Simulation summary

low-density amorphous InGaZnO<sub>4</sub> (5.24 g/cm³), Ga atom (bonded to 4 O; 3.59 Å from the defect) at interstitial H (charge -1; as a hydroxyl; nearest metals Zn at 2.4 Å, Zn at 2.4 Å, Ga at 2.6 Å, In at 2.9 Å and In at 3.5 Å)
functional: r2SCAN
remark: not checked against measurements; a learned potential made the glass; it may ionize in a larger cell; metals trap two of the electrons, and in HSE06 such forms are almost never as stable as charge +1; without the cell's charged background, about 0.2 eV higher per unit of positive charge; with the core hole its sign may differ
Ga 1s binding energy shift in the initial-state approximation, relative to the Ga mean in the pristine film: 0.44 eV
defect-induced initial-state shift in the Ga 1s binding energy of the same atom: 0.02 eV